DFT results

2H-MoS2, complex formed by a N-for-S substitution and a N-for-S substitution, 2H polytype, at the measured lattice, charge 0, atom: N with 1 N at 1.53 Å and 3 Mo at 2.03 Å, part of the defect
functional: r2SCAN ΔSCF
remark: such values missed their lab check
N 1s core-level shift with respect to N_S in the -1 charge state: 2.59 eV
initial-state term of ΔE_B(N 1s) (reference: N on the S site, defect charge -1): 2.17 eV
final-state component of the N 1s CLS (vs. N_S with q = -1): 0.42 eV

hexagonal Co (P6_3/mmc, no. 194), bound vacancy–nitrogen pair, ferromagnetic phase, 5 Co in the first coordination shell of N
functional: RPBE
nearest N–Co separation: 1.83 angstrom
N–vacancy distance (vacancy on the nearest ideal Co site): 1.68 angstrom

Ir(111)-supported Pt4 cluster, not reacted with the substrate
functional: r2SCAN+rVV10
remark: this method missed its lab check; a larger cell may hold a lower, longer shape
energy of the heaped or upright form less the flat-lying form: 0.86 eV

α-cristobalite SiO2(101) surface with 4.9 single silanol groups per nm², band of the bend of OH bonded to Hf (mixed with the torsion of OH bonded to Si; one mode per cell) at the reacting site after the step O-HfCl3* + H2O → O-HfCl2(OH)* + HCl (earlier: HfCl4 binds at O-H and loses Cl as HCl), supercell cross-section 1.6 nm²
functional: rev-vdW-DF2
remark: such values missed their lab check in r2SCAN+rVV10; the product may have lower forms
wave number (harmonic): 615 1/cm

orthorhombic TiSi2 (Fddd, no. 70), Au diffusing by the vacancy mechanism, substitutional on the Si site, paired with V_Si, lattice parameters a < b < c
functional: DFT (r2SCAN)
gold Bader net charge in the minimum-energy state: -1.25 e
Au magnetic moment in the lowest-energy configuration: 0.0 μ_B
ground-state relaxation volume: 5.1 Å³
shortest Au-Si distance in the lowest-energy state: 2.56 angstrom
shortest Au-Ti distance in the lowest-energy state: 2.59 angstrom

antipolar o-ZrO2 (Pbca) with Ge substituted at 6.25% of the cation sites, in-plane lattice fixed to the polar phase's (001) plane at -3% biaxial strain, most stable orientation of this phase, one Zr30Ge2O64 special quasirandom structure
functional: HSE06 on r2SCAN+rVV10 geometries
remark: not checked against measurements
relative energy with respect to the ferroelectric Pca2_1 film: -30.4 meV per formula unit

self-trapped holes (a peroxide at charge +2) in amorphous InGaZnO4 of low density (5.53 g/cm³), on atoms within a few Å of an O site at the top of the valence band, originally bonded to Ga at 1.95 Å, Zn at 1.97 Å, Zn at 2.04 Å, Zn at 2.08 Å
functional: HSE06 (relaxed in HSE06)
remark: a learned potential made the glass; not checked against measurements, and a related check on crystals missed; one site in one model
E_c − ε(2+/0): 1.59 eV
E_c − ε(2+/+): 0.91 eV
E_c − ε(+/0): 2.26 eV
ε(2+/0) − E_v: 0.90 eV
ε(2+/+) − E_v: 1.58 eV
ε(+/0) − E_v: 0.22 eV

a-InGaZnO (In:Ga:Zn = 3:1:2), metal atom (of those within 4 Å) whose 1s level changes most at interstitial H (charge +1)
functional: HSE06 on r2SCAN geometries
remark: such values missed their lab check, which had only other elements; a learned potential made the glass; some sites aren't minima in HSE06; some sites include a lasting rearrangement of the glass
mean absolute ¹¹⁵In NQCC (C_Q) for 10 sites occupied by In: 237 MHz
unsigned quadrupolar coupling C_Q of the ¹¹⁵In nucleus, lowest value among 10 sites where the species is In: 127 MHz
¹¹⁵In quadrupole coupling e²qQ/h (C_Q), largest magnitude among 10 sites occupied by In: 341 MHz
site-to-site variation in the absolute ¹¹⁵In quadrupole coupling constant C_Q (1σ, 10 indium sites): 73 MHz
mean absolute ¹¹⁵In NQCC (C_Q) for the 4 sites with 5 O in the first coordination shell: 246 MHz
mean absolute ¹¹⁵In NQCC (C_Q) for the 6 sites with 6 O in the first coordination shell: 231 MHz

dissociative attachment (e + OsO → Os⁻ + O, gas phase)
functional: CCSD(T)//ωB97X-D3(BJ)
remark: not checked against measurements; some of this molecule's thresholds have a large triples correction; a ground state's spin is unsure; lacks the spin-orbit correction
thermochemical threshold E_th(0 K): 4.11 eV

otherwise H-covered 4H-SiC(000-1), reaction CH3* → CH2* + H* (decomposition of an adsorbed fragment; the group's H moves to a surface C atom that is two bonds from its site) at two neighbouring top atoms (C-CH3 and bare C), 0.98 nm² cell
functional: transition-state theory on HSE06-D3(BJ)//r2SCAN+rVV10
remark: r2SCAN+rVV10 missed its lab check on barriers
base-10 logarithm of the barrier-crossing rate constant in s⁻¹ at 1100 °C: 8.4
base-10 logarithm of the barrier-crossing rate constant in s⁻¹ at 1350 °C: 9.2
base-10 logarithm of the barrier-crossing rate constant in s⁻¹ at 1600 °C: 9.7

the 180° domain wall on (10-10) in wurtzite Al0.333Ga0.667N, the zigzag inversion boundary IDB*, one random arrangement of 216 sites
functional: LDA on r2SCAN+rVV10 geometries
remark: not checked against measurements
domain wall energy: 323 mJ/m²
mean domain-wall motion barrier (rigid planar wall, one step): 550 mJ/m²

gaseous MoCpMe2⁺, triplet, cation of: (cyclopentadienyl)dimethylmolybdenum
functional: ωB97X-D3(BJ)
remark: a ground state's spin is unsure
energy of zero-point vibrations: 4.213 eV

Al vacancy on the Ca-terminated (100) surface of C15 Al2Ca, lowest-energy termination, no surface reconstruction
functional: PBEsol + transition-state theory with r2SCAN vibrations
remark: the same calculation in r2SCAN missed its lab check on pure metals' adatoms; its lowest form is Ca vacancy plus Ca on Al's site; this ideal face wouldn't be stable in equilibrium
log₁₀ defect diffusivity (cm²/s) at 300 °C along the faster of two perpendicular in-plane axes: -7.5
log10 of the surface mass-transport diffusion coefficient times surface layer thickness (δD_s, cm³/s) at 100 °C, faster of two perpendicular in-plane axes, stoichiometric crystal: -24.1
log10 of the surface mass-transport diffusion coefficient times surface layer thickness (δD_s, cm³/s) at 300 °C, faster of two perpendicular in-plane axes, stoichiometric crystal: -18.7
log10 of the surface mass-transport diffusion coefficient times surface layer thickness (δD_s, cm³/s) at 400 °C, faster of two perpendicular in-plane axes, stoichiometric crystal: -17.2

AlH(CH3)I on Al-terminated γ-TiAl(110)
functional: optB88-vdW//rev-vdW-DF2
remark: the same calculation in rev-vdW-DF2 missed its lab check; some starts fell apart, so it may be short-lived
adsorption energy (negative values indicate binding): -1.88 eV
energy of formation from Al(s), CH4(g), HI(g) and H2(g): -1.98 eV

La-substituted wurtzite AlN (25% cation-site substitution), zero external stress, random alloy modelled by one Al36La12N48 SQS
functional: DFT (r2SCAN)
remark: the same calculation in r2SCAN+rVV10 missed its lab check
ε_xx^∞ (x ⊥ c): 5.55
ε_∞,∥: 5.59

VRh (P4/mmm), r2SCAN structure
functional: PBEsol + Boltzmann transport with a constant relaxation time
remark: the same calculation in r2SCAN missed its lab check on Hall coefficients for a constant mean free path; the lattice has imaginary phonons at 295 K in one or more functionals
ordinary Hall effect (OHE) coefficient in a weak a-axis magnetic field at 295 K (negative for electrons): 1.48 ×10⁻¹⁰ m³/C
low-field ordinary Hall coeff. (295 K, B ∥ c, n-type negative): 1.19 ×10⁻¹⁰ m³/C
295 K ordinary Hall coeff. (low field, avg. over directions, − for electrons, + for holes): 1.38 ×10⁻¹⁰ m³/C

Si adatom on HfSi(001) (FeB-type, Hf/Si-terminated), lowest-energy termination, no surface reconstruction
functional: PBEsol + transition-state theory with r2SCAN vibrations
remark: the same calculation in r2SCAN missed its lab check on pure metals' adatoms; a lower path may exist; this ideal face wouldn't be stable in equilibrium
base-10 logarithm of the defect diffusion coefficient (cm²/s) across [010] at 300 °C: -18.2

H-transfer step from adsorbed BHF to the Mo(321) surface, BHF* → BF* + H*
functional: rev-vdW-DF2
remark: not checked against measurements
ΔE of reaction with adsorbates at infinite separation: -0.38 eV

an O vacancy near the interface of amorphous SiO2 on amorphous InGaZnO4, 1.3 Å into the amorphous InGaZnO4 from interface 1
functional: HISS
remark: one site in one model; a metastable level in HSE06; the glass itself may hold the carrier; the same calculation in HSE06 missed its lab check
defect level (+1/0) above E_V of a-InGaZnO4: 2.67 eV

gaseous BBr3(CO), name: tribromo(carbonyl)boron
functional: ωB97X-D3(BJ)
Hirshfeld charge q(B): 0.01 e
Hirshfeld atomic charge of each Br: -0.09 e
CO ligand charge (Hirshfeld): 0.25 e

bare Pt(111), inhibitor layer of acetic acid (bound by AcOH → C2H3O2* + ½ H2), 1.67 nm² cell, 0.6 molecules per nm²
functional: r2SCAN+rVV10
electron work function: 5.31 eV

cubic PdMgLiSb (F-43m, no. 216), geometry optimized at the r²SCAN level
functional: LAK
remark: the lattice has imaginary phonons at 295 K in one or more functionals
⟨v_F⟩: 6.56 ×10⁵ m/s

gas-phase reaction AlMe2Cl(NHMe2) → AlMe2Cl + HNMe2
functional: ωB97M(2)//PBE0-D3(BJ)
remark: this method missed its lab check
ΔH_diss(298 K) of the bond: 135.3 kJ/mol

Al(CH3)ClI* dissociation into AlClI* and CH3* on the Al-terminated θ-CuAl2(001) surface
functional: harmonic transition-state theory on r2SCAN+rVV10//rev-vdW-DF2
remark: the same calculation in rev-vdW-DF2 missed its lab check on barriers
base-10 logarithm of the forward reaction rate constant in s⁻¹ at 200 °C: 5.9
base-10 logarithm of the forward reaction rate constant in s⁻¹ at 300 °C: 7.0
base-10 logarithm of the forward reaction rate constant in s⁻¹ at 400 °C: 7.8
common logarithm of the rate constant of the back reaction in s⁻¹ per site, at 300 °C and unit coverages: 8.3
log10 of the reaction probability per gas-surface collision at 300 °C: 0.0